Calculated properties

crystal; space group; case; theory; remark; result
Cl-loss channel forming TaCl₃I⁻ in DEA to gaseous TaCl₄I; -; -; CCSD(T)//ωB97X-D3(BJ); not checked against measurements; thermochemical onset at 0 K 1.54 eV
atomic H adsorbed on Ni/Si-terminated NiSi(111) precovered with 2.6 H per nm²; -; supercell area of 1.54 nm²; optB88-vdW//rev-vdW-DF2; "the same calculation in rev-vdW-DF2 missed its lab check on clean surfaces; the layer rearranges into a higher form than its reference, and a lower one may exist"; formation energy with H₂(g) as the reference state -0.23 eV
amorphous indium gallium zinc oxide with an atomic ratio of In:Ga:Zn = 1:3:6; -; "O atom (bonded to 1 In and 3 Zn; to 1 In and 2 Zn without the defect; 2.60 Å from the defect) at an O vacancy holding one H (charge -1; as H on metal; the missing O was bonded to 1 Ga and 2 Zn; nearest metals Ga at 1.5 Å, Zn at 1.7 Å, Zn at 1.8 Å, Zn at 2.7 Å and Ga at 3.3 Å)"; r²SCAN; "not checked against measurements; a learned potential made the glass; metals trap two of the electrons, and in HSE06 such forms are almost never as stable as charge +1; without the cell's charged background, about 0.2 eV higher per unit of positive charge; with the core hole its sign may differ"; "initial-state O 1s core-level binding energy shift relative to the O average in the defect-free film -0.01 eV; defect-induced initial-state shift in the O 1s binding energy of the same atom -0.22 eV"
Cl⁺ fragment ion production via e⁻ + AgCl(C₂H₄) → Ag(C₂H₄) + Cl⁺ + 2e⁻ in the gas phase; -; -; B2GP-PLYP-D3(BJ)//ωB97X-D3(BJ); not checked against measurements; thermochemical onset at 0 K 17.05 eV
an As dangling bond (backed by one As, one Ga and one In) near the interface of Al2O3 on As-terminated In0.5Ga0.5As(001); -; 1.4 Å into the In0.5Ga0.5As from interface 2, the lower As-terminated (001) face of In0.5Ga0.5As against Al2O3, total charge 0, reaction: among the atoms of As• + HF, a step that breaks As-H and forms As-H; HISS; "one path at one site in one model; a more direct path may be much lower; the dangling bond's spin starts on another atom; more than one step, with one saddle converged; the products have a lower arrangement; not checked against measurements"; reverse barrier 2.46 eV
amorphous indium gallium zinc oxide with an atomic ratio of In:Ga:Zn = 4:2:3; -; "In atom (bonded to 5 O; 2.57 Å from the defect) at an O vacancy holding two H (charge +2; as one H on metal and a hydroxyl; the missing O was bonded to 3 In; nearest metals In at 2.0 Å, In at 2.2 Å, In at 2.2 Å, Ga at 3.0 Å and Zn at 3.1 Å)"; HSE06 on r²SCAN geometries; "such values missed their lab check, which had only other elements; a learned potential made the glass"; C_Q (e²qQ/h) of ¹¹⁵In -241 MHz
Rh; Fm3̄m, no. 225; Cl bound to a monovacancy, Cl coordination: 12 Rh, incl. E_f(vacancy), Cl source: Cl₂ gas; PBEsol on rescaled r²SCAN geometries; not checked against measurements; "E_sol (no ZPE) 2.85 eV; solution energy with zero-point vibrational energy (ZPVE) evaluated at the r2SCAN level 2.86 eV"
hydroxylated monoclinic HfO2(-111), with 2.3 terminal OH and 2.3 bridging OH per nm²; -; "C atom (bonded to 2 H, O and C; one of 3 alike) of intact adsorbed (3-aminopropyl)triethoxysilane, coverage 0.76 per nm²"; r²SCAN+rVV10; "partly dissociated, with a bond stretched by over 18%; a bond of the surface opens"; "minimum C–H bond length 1.09 angstrom; longest C–H bond 1.11 angstrom; C-O bond distance 1.41 angstrom; interatomic distance between bonded C atoms 1.51 angstrom; height above the topmost non-hydrogen atom of the adsorbate-free surface 1.4 angstrom"
clean Ir(111) surface; -; C atom (bonded to H and 2 C, and to 2 Ir of the surface) of intact adsorbed (1,3-cyclohexadiene)(methylcyclopentadienyl)iridium, adsorbed at a surface density of 0.98 × 10¹⁴ per cm²; r²SCAN+rVV10; partly dissociated, with a bond stretched by over 18%; "C-H bond distance 1.18 angstrom; length of the shortest carbon–carbon bond 1.44 angstrom; length of the longest carbon–carbon bond 1.49 angstrom; shortest C–Ir bond length to the surface 2.19 angstrom; longest C–Ir(surf) bond length 2.28 angstrom; height above the topmost non-hydrogen atom of the adsorbate-free surface 1.9 angstrom"
amorphous GaF3; -; reaction Ga(hfac)3* → Ga vacancy + Ga(hfac)3(g) at a top Ga atom (originally bonded to 5 F), 1.39 nm² cell; RPBE//r²SCAN+rVV10; "not checked against measurements; a state may be metastable; crowded by its periodic images; one site of one small amorphous model"; energy to desorb the etch product -3.05 eV
bare tetragonal W2N(001), of the β-Mo2N type; -; reaction SiMe3(NMe2) → SiMe3* + NMe2* (SiMe3(NMe2) = (dimethylamino)trimethylsilane), cell footprint 1.46 nm², gas pressure set to 10 Pa; transition-state theory on r²SCAN+rVV10; "this method missed its lab check on sticking probabilities; a lower path may exist; a structure isn't fully relaxed; the slab has a lower form; with estimated vibrations"; "log10 of the prefactor of the reaction from the adsorbed state in s⁻¹ at 250 °C 12.2; log10 of the rate constant from the adsorbed state in s⁻¹ at 250 °C 4.7"
N-vacancy defect near the interface between Al₂O₃ and Al₀.₂₅Ga₀.₇₅N(0001); -; Al₂O₃ on Ga-face Al₀.₂₅Ga₀.₇₅N(0001), interface 1, 4.0 Å deep in the Al₀.₂₅Ga₀.₇₅N, 2 Al + 2 Ga neighbours; HSE; "one site in one model; this method missed its lab check"; "(+1/0) charge transition level above the VBM of amorphous Al₂O₃ 3.53 eV; depth of the (+1/0) defect level below the conduction band edge of amorphous Al₂O₃ 1.91 eV; (0/-1) charge transition level above the VBM of Al₀.₂₅Ga₀.₇₅N 3.56 eV; (0/-1) charge transition level below the CBM of Al₀.₂₅Ga₀.₇₅N 0.15 eV; (0/-1) charge transition level above the VBM of amorphous Al₂O₃ 3.78 eV; depth of the (0/-1) defect level below the conduction band edge of amorphous Al₂O₃ 1.66 eV"
rutile GeO₂; -; vacancy-vacancy pair (V_Ge–V_O), charge state -2; r²SCAN; such values missed their lab check; "Ge 2p EB(defective) − EB(pristine) in the initial-state picture for an atom 3.8 Å from the defect centre -0.92 eV; Ge 2p EB(defective) − EB(pristine) in the initial-state picture for an atom 4.2 Å from the defect centre -0.97 eV"
monoclinic-phase HfO₂(010) capacitor with W(110) electrodes and 5.6 excess O atoms per nm²; -; "O atom (bonded to 4 Hf at 2.06 to 2.57 Å; 4.3 Å into the monoclinic HfO2(010) from the electrode's outer plane) in a stack"; LAK ΔSCF on r²SCAN geometries; "atoms' shifts narrowly missed their lab check; one small model of the interface; the oxide's binding energies are probably too high"; O 1s binding energy relative to the Fermi level, calibrated to one measured line 531.03 eV
adlayer of cod on Si-terminated IrSi(011) (axes b < a < c); -; 1.57 nm² cell, cod: 1,5-cyclooctadiene; rev-vdW-DF2; "not checked against measurements; at best metastable in rev-vdW-DF2; a forced packing, past saturation"; average adsorption energy per adsorbate at a coverage of 5.1 nm⁻² (negative if bound) 1.57 eV
Al adatom layer on Al/Ni-terminated NiAl(110); -; supercell area of 0.94 nm²; rev-vdW-DF2; not checked against measurements; "E_f per adsorbate at 1.1 nm⁻² (average, referenced to bulk Al) 0.18 eV; E_f per adsorbate at 12.8 nm⁻² (average, referenced to bulk Al) -0.30 eV"
(101) surface of α-cristobalite SiO₂ bearing 2.4 trimethylsiloxy and 2.4 OH groups per square nanometer; -; "surface O atom (bonded to H and Si, and to Ga of the adsorbate; 3.4 Å below the adsorbate-free surface's top heavy atom) beside intact adsorbed GaMe3, adsorbed at a surface density of 0.61 × 10¹⁴ per cm²"; PBEsol ΔSCF on r²SCAN+rVV10 geometries; "its lab check passed, but had no case like this; one of several forms of this termination"; "O 1s XPS binding energy referred to the vacuum level of the surface before adsorption and calibrated to a single measured peak 538.20 eV; binding energy offset of the oxygen 1s photoemission peak from the substrate's own peak 0.97 eV"
a-InZnO (In:Zn = 1:3); -; "H atom (neighbours Zn at 1.63 Å (which has 3 O), Zn at 1.73 Å (3 O); nearest O at 2.50 and 2.60 Å) at interstitial H (charge -1; as H on metal; nearest metals Zn at 1.6 Å, Zn at 1.7 Å, Zn at 2.6 Å, Zn at 2.6 Å and Zn at 2.8 Å)"; HSE06 on r²SCAN geometries; "such values missed their lab check, which had only other elements; a learned potential made the glass; usually not the lowest form at this charge; includes a lasting rearrangement of the glass"; "C_Q (e²qQ/h) of ²H 0.059 MHz; EFG asymmetry parameter η 0.52"
fcc Rh(111) / ~15 Å melt-quenched TiN / fcc Rh(111) junction; -; lowest-energy of 3 small samples, listed bottom to top, close-packed rows parallel, both leads aligned; r²SCAN; "a learned potential made the glass; the film is partly ordered"; "net sheet charge density of the lower Rh (Bader partitioning) -6.4 e/nm²; total Bader net charge of the TiN divided by cross-sectional area 10.8 e/nm²; electrons lost per unit area by the upper Rh (Bader analysis, negative if gained) -4.4 e/nm²"
a Si dangling bond (backed by two O and one Si) near the interface of SiO2 on Si(110); -; 1.4 Å into the amorphous SiO2 from interface 1, total charge -1, reaction: Si-H + H in a bond of the channel → bare Si + H2; r²SCAN; "one path at one site in one model; the bonds that change differ from those named; the products have a lower arrangement; the same calculation in HSE06 missed its lab check"; "reverse barrier 0.52 eV; energy change of the reaction (products minus reactants) 1.17 eV"
N₂O/Si(111):CH₃, with each top-layer Si bonded to a single CH₃; -; associative (non-dissociative) adsorption at 0.87 nm⁻²; r²SCAN+rVV10; "not checked against measurements; at best metastable, as a reacted form is lower in r2SCAN+rVV10"; energy of adsorption, negative when adsorption is favorable -0.16 eV
Li₂IrGa; F4̄3m, no. 216; r2SCAN-relaxed structure; r²SCAN + SOC; -; vF (Fermi-surface average) 8.51 ×10⁵ m/s
ZnO; -; N-vacancy pair (N_O–V_Zn), q = 0, S = 1/2, approximately C1 symmetry; HSE; this charge is never the stable one; "integrated spin density summed over all N sites 0.71 electrons; integrated spin density summed over all O sites 0.26 electrons; integrated spin density summed over all Zn sites 0.03 electrons"
removal of a neutral N₂ fragment from Co(CO)(NO)(N₂)⁺ in vacuum to leave Co(CO)(NO)⁺; -; -; ωB97M-V//ωB97X-D3(BJ); "not checked against measurements; spin-contaminated"; energy of dissociation at 0 K 0.67 eV
gas-phase ion-pair formation e⁻ + TiF4(PMe3) → TiF4⁻ + PMe3⁺ + e⁻; -; -; ωB97M-V//ωB97X-D3(BJ); not checked against measurements; thermochemical onset at 0 K 6.67 eV
intermediate in the aqueous cleavage of the Ge-Ge bond of GeH2(GeH3)-GeH3 (a cluster model of germanium) by F⁻; -; "3 further explicit waters, etchant at 1 mol/L, direct path with no adduct; at this point: with the bond broken and a new group on the center"; ωB97M-V/SMD//B3LYP-D4; -; "bond order (Wiberg) of the Ge–Ge linkage to the departing fragment 0.07; charge of the central Ge in Knizia's intrinsic atomic orbital scheme 0.67 e; net atomic charge of the leaving Ge from IAO population analysis -0.33 e; Wiberg bond order of the new Ge–F bond 0.49"
amorphous indium gallium zinc oxide with an atomic ratio of In:Ga:Zn = 5:1:3; -; "O atom (bonded to 3 In; 3.93 Å from the defect) at interstitial H (charge +1; as a hydroxyl; nearest metals Zn at 2.3 Å, In at 2.6 Å, In at 2.7 Å, In at 2.8 Å and In at 2.9 Å)"; HSE06 on r²SCAN geometries; "such values missed their lab check; a learned potential made the glass"; oxygen-17 quadrupolar coupling C_Q 5.47 MHz
the reaction CH3CH2C(O)CCHCHCH* + O* → CH3CH2C(O)CCHCHC* + OH* on Co(0001); -; -; harmonic transition-state theory on r²SCAN+rVV10//rev-vdW-DF2; "the same calculation in rev-vdW-DF2 missed its lab check on barriers; its magnetic state may differ from rev-vdW-DF2's"; log10 of the reverse rate constant in s⁻¹ at 300 °C, per site at unit coverages 5.4
polar orthorhombic (Pca21) Hf0.5Zr0.5O2 with Ge on 6.25% of the cation sites; -; clamped to the polar phase's (001) plane at -3% biaxial strain, in its own lowest orientation, one quasi-random Hf15Zr15Ge2O64 cell; HSE06 on r²SCAN+rVV10 geometries; not checked against measurements; energy referenced to the polar Pca21 film -59.3 meV per formula unit
AlI₂* → AlI* + I* step on the Al-terminated γ-TiAl(110) slab; -; -; harmonic transition-state theory on rev-vdW-DF2; this method missed its lab check on barriers; "log10 k_fwd (s⁻¹) at 200 °C 10.1; log10 k_fwd (s⁻¹) at 300 °C 10.5; log10 k_fwd (s⁻¹) at 400 °C 10.8; log10 of the reverse rate constant in s⁻¹ at 300 °C, per site at unit coverages 11.8"
two-atom system of uncharged Al and Ru in free space; -; lowest-energy state found, with respect to the isolated atoms; scalar-relativistic Hartree-Fock; not checked against measurements; "pair interaction energy at an interatomic distance of 0.2 Å 10443.2 eV; pair interaction energy at an interatomic distance of 0.25 Å 6400.6 eV; pair interaction energy at an interatomic distance of 0.3 Å 4187.6 eV; pair interaction energy at an interatomic distance of 0.35 Å 2902.7 eV; pair interaction energy at an interatomic distance of 0.4 Å 2091.8 eV; pair interaction energy at an interatomic distance of 0.45 Å 1507.9 eV"
a-GaZnO (Ga:Zn = 5:1); -; O atom (bonded to 2 Ga and 1 Zn at 1.81 to 1.98 Å), defect-free quenched configuration #1; LAK on r²SCAN geometries; "such values missed their lab check; a learned potential made the glass"; oxygen-17 quadrupolar coupling C_Q 4.30 MHz